First-principles data

Zinc-site gallium (site 2 of 3) in Mg$_3$Zn$_3$S$_4$Se$_2$ in P3m1 (1/12 substitution) was studied in DFT-r2SCAN (remark: doubtful: the moment doesn't fit the electron count, so bands are partly filled on this k-mesh), where its net spin moment of the cell equals 0.581 μB and its largest spin moment on one atom equals 0.159 μB. A (001)-oriented surface of LaScO$_3$ in P2$_1$/m (6.4-Å-thick slab) was studied in DFT-HSE06, where its mean distance to the nearest neighbour equals 2.086 Å, its distance between the film's outermost nuclei equals 4.562 Å and its shortest distance between two atoms equals 2.003 Å. Within PBEsol+SOC, Ba$_2$Cd in I4/mmm is found to have a density of states within about 0.2 eV of the Fermi level of 1.031 states/eV per atom and a mean Fermi velocity of 4.057 10⁵ m/s. Within DFT-r2SCAN, PdSi$_7$O$_{16}$ in P1 (middle dopant–dopant configuration) is found to have a theoretical widest gap near the Fermi level of 2.259 eV and a theoretical gap between filled and empty levels of 0.427 eV. Within r²SCAN+D3(BJ), Hf$_6$In$_2$S in Fm-3m is found to have a theoretical band gap of 0.17 eV. The (010) surface of CaPtSi in P21/c (8.6 Å film) was studied in DFT-r2SCAN, where its density of states within about 0.2 eV of the Fermi level equals 0.430 states/eV per atom. Hg$_2$Zn$_3$Se$_2$Te$_3$ in R3m was studied in r²SCAN+SOC (remark: doubtful: it includes the strain energy of another functional's geometry), where its formation energy equals -0.47 eV/atom. A (11-20)-oriented surface of K$_3$Cl$_2$I in P-3m1 (11.4-Å-thick slab) was studied in N12-SX, where its theoretical smallest direct gap equals 4.388 eV. Within DFT-HSE06, LaSbO$_4$ in C2/c is found to have a theoretical widest gap near the Fermi level of 4.071 eV and a theoretical gap between filled and empty levels of 4.071 eV. A (10-10)-oriented surface of FeB$_4$ in P6$_3$/mmc (7.4-Å-thick slab) was studied in DFT-PBEsol, where its work function equals 5.13 eV. Within evGW0@r²SCAN, In$_2$Al$_2$PAs$_3$ in P-4m2 is found to have a theoretical band gap of 1.79 eV. Within DFT-r2SCAN, zinc-site aluminum (site 3 of 6) in Mg$_2$Zn$_6$S$_5$Se$_3$ in P3m1 (1/18 substitution) is found to have a lattice constant a of 3.948 Å, a lattice constant c of 25.74 Å, a mean distance from the doped site to its 4 nearest neighbours of 2.341 Å and a change in volume per atom of 0.943 %. Within DFT-HSE06, the (11-20) surface of Sc4Pd2AuIn in R-3m (9.5 Å film) is found to have a theoretical band gap of 0.00 eV. The (110) surface of Mg3Sc4Ru in P4/mmm (4.5 Å film) was studied in DFT-HSE06, where its work function equals 3.35 eV. Cs3RbGd4Se8 in R-3m was studied in PET-OMat-S (machine-learned potential), where its elastic Debye temperature equals 197.7 K. Sulfur-site phosphorus (site 1 of 2) in YCuS$_2$ in P2$_1$2$_1$2$_1$ (1/16 substitution) was studied in r²SCAN+D3(BJ) (remark: doubtful: it includes the strain energy of another functional's geometry), where its substitution energy equals 2.47 eV. Within DFT-PBEsol, zinc-site magnesium (next to 4 Sc, 3 Zn and 4 Zr) in Sc$_2$Zr$_3$Zn$_2$ in R3m (1/8 substitution) (remark: doubtful: the average over energy may be far from the value at the Fermi level itself, and can even change the other way) is found to have a density of states within about 0.4 eV of the Fermi level of 0.787 states/eV per atom. Within DFT-r2SCAN, D019 MoCo$_3$ is found to have a net spin moment of the cell of 11.66 μB and a largest spin moment on one atom of 0.825 μB. Rhodium-site platinum (4-fold site) in La$_2$Rh$_3$CuGa$_4$ in P-4m2 (x_Pt = 16.7%) was studied in DFT-r2SCAN, where its lattice constant a equals 4.320 Å, its lattice constant c equals 10.12 Å, its mean distance from the doped site to its 4 nearest neighbours equals 2.526 Å and its change in volume per atom equals 0.664 %. A free-standing 2D crystal of Sn$_3$Ge$_2$S$_5$Se$_5$ in Cm (1-layer) was studied in r²SCAN+D3(BJ) (remark: doubtful), where its electron affinity equals 5.43 eV. A (11-20)-oriented surface of IrRhZn$_4$Si$_2$ in P-6m2 (6.0-Å-thick slab) was studied in DFT-HSE06 (remark: doubtful), where its density of states within about 0.2 eV of the Fermi level equals 0.344 states/eV per atom. BaPdIn in C2/m was studied in DFT-PBEsol, where its volume equals 27.8 Å³/atom. Within DFT-HSE06, indium-site lead in Yb$_2$Pd$_2$In in P4/mbm (1/6 substitution) is found to have a substitution energy of 0.14 eV. Mn substituting for V in α-V2O5 in Pmmn (25% Mn) was studied in PBEsol+DMFT, where its largest lasting moment of a d shell in the paramagnet equals 1.842 μB and its largest instantaneous moment of a d shell equals 2.350 μB. MgCd$_3$SSe$_3$ in Cm was studied in optPBE-vdW, where its theoretical widest gap near the Fermi level equals 1.048 eV and its theoretical gap between filled and empty levels equals 1.048 eV. Within HISS, Mg substituting for Ti in La3TiSb5 in P63/mcm (1 in 4) is found to have a density of states within about 0.4 eV of the Fermi level of 0.280 states/eV per atom. Within r²SCAN+D3(BJ), a (010)-oriented surface of CdZnO$_2$ in Cmc2$_1$ (12.6-Å-thick slab) is found to have a theoretical smallest direct gap of 0.334 eV. Within DFT-r2SCAN, a (101)-oriented surface of Zr$_3$Fe$_2$Cu in P4/mmm (8.9-Å-thick slab) is found to have a surface energy of 2.29 J/m2. In3AsS3 in Cm was studied in DFT-HSE06, where its formation energy equals -0.55 eV/atom. Aluminum-site chromium in CaF2-type PtAl$_2$ (1/16 substitution) was studied in HSE12, where its density of states within about 0.4 eV of the Fermi level equals 0.312 states/eV per atom, its spin polarisation near the Fermi level equals 2.13 %, its net spin moment of the cell equals 3.765 μB and its largest spin moment on one atom equals 3.830 μB. Within PET-OMat-S (machine-learned potential), SrCa$_2$Mg$_2$Ga$_2$ in R-3m is found to have a shear modulus (Hill average) of 19.73 GPa, a Young's modulus (Hill average) of 47.80 GPa, an elastic constant C11 of 65.58 GPa, an elastic constant C12 of 22.15 GPa, an elastic constant C13 of 12.14 GPa and an elastic constant C33 of 37.34 GPa. A neutral sodium vacancy defect in NaIrS$_2$ in P-3m1 (periodic cell with 36 atoms) was studied in DFT (LDA), where its theoretical widest gap near the Fermi level equals 0.986 eV and its theoretical gap between filled and empty levels equals 0.000 eV.